DFT results

gaseous Mn(OAc), name: (acetato)manganese by ωB97M-V//ωB97X-D3(BJ) (remark: the quintet is spin-contaminated, so the true gap may differ much) => electronic energy at spin multiplicity 5 referenced to multiplicity 7 0.35 eV